DFT results

| compound | case | theory | remark | forward activation energy [eV] | reverse activation energy [eV] | reaction energy [eV] |
|---|---|---|---|---|---|---|
| SiO2 on (001)-oriented Si (structure model 3) | Si dangling bond (backed by three Si, a centre of the Pb family) near the interface, 0.9 Å into the Si from interface 1, total charge 0, reaction: Si-H + NH3 → Si-NH2 + H2 | r2SCAN+rVV10 | one path at one site in one model; not checked against measurements | 1.33 | 1.14 | 0.19 |